First-principles data

Crystal	System	Method	Remark	Minimum non-bonding separation of adsorbate Ru from surface H [Å]
RuCp2 adsorbed on α-cristobalite SiO2(101) with 4.9 OCH3 per nm²	coverage 0.61 per nm², intact	r2SCAN+rVV10	distant slab atoms move, so it may depend on the cell's size	3.21